Simulation summary

1. zinc-blende GaAs in F$\bar{4}$3m, $\mathrm{Vac_{Ga}}$-$\mathrm{Se_{As}}$ pair, charge -1, spin 1/2, about Cs symmetry, nucleus: As with 4 Ga at 2.45 to 2.49 Å, 4.17 Å from the atom with the most spin, mean of 2 alike: HSE06 (remark: probably depends on the cell's size; the isotropic part lacks core polarization; in a test radical the isotropic part was over 25% off the all-electron value) ⁷⁵As hyperfine principal component A$_1$ (ordered by increasing magnitude) 2.35 MHz, ⁷⁵As A-tensor principal value (second largest in magnitude) 3.26 MHz, largest-magnitude principal value of the ⁷⁵As hyperfine tensor 51.8 MHz